Calculated properties

| Formula | Symmetry | Method | Result |
|---|---|---|---|
| tetragonal RbBa₂TiO₄F | I4/mcm | DFT-r2SCAN | average volume per atom 18.1 A^3/atom |
| HgGaAlSiAs4 | P-421m | r2SCAN+rVV10 | κ_lat along the a axis at room temperature from the phonon Boltzmann equation in r2SCAN 6.84 W/m-K; lattice thermal conductivity along the b axis at room temperature (BTE, r2SCAN) 6.84 W/m-K; c-axis lattice thermal conductivity at room temperature from the Boltzmann transport equation with r2SCAN 5.26 W/m-K; κ-weighted median phonon MFP (r2SCAN, BTE, 300 K) 81.6 nm; average lattice thermal conductivity κ_L at room temperature without isotope scattering (Boltzmann transport equation, r2SCAN) 6.36 W/m-K; 4-phonon to total scattering rate ratio for heat-carrying modes (phonon BTE, r2SCAN, 300 K) 17.2 % |
| monoclinic NbO₂I | Cm | r2SCAN+rVV10 | average volume per atom 21.8 A^3/atom |
| rhombohedral PrNdW₂N₆ | R3 | r2SCANh, of the electrons alone, at long wavelengths | birefringence Δn 0.430; optical refractive index 3.230 |
| trigonal Mg₂NiO₃ | P3̄m1 | DFT-r2SCAN | average volume per atom 9.2 A^3/atom |
| tetragonal ZrTi₄N₄ | I4/m | DFT-r2SCAN | rigidity modulus 141 GPa; Young's modulus of elasticity 354 GPa |
| tetragonal BaCu₂O₄ | P4/mnc | HSE06+D3 | magnetic moment per atom 0.00 μB per atom |
| monoclinic ordered Hf₀.₅Zr₀.₅O₂ | P2/c | DFT-r2SCAN | electronic part of the relative permittivity (ε_el) 4.54; wavenumber of the softest optical phonon 112 cm-1; highest zone-centre vibrational frequency including the LO shift 777 cm-1 |